Computed values

1. AlB2As3 (No. 164): optB88-vdW density of states within about 0.4 eV of the Fermi level 0.352 states/eV per atom
2. antiperovskite Mn3GaC, spins ferromagnetic: PBEsol density of states within about 0.4 eV of the Fermi level 0.869 states/eV per atom, spin polarisation near the Fermi level -28.06 %, largest spin moment on one atom 1.336 μB; vs experiment: Mn3GaC (cubic, Pm-3m): ordered moment 1.8 μB (for Mn, 4.2 K)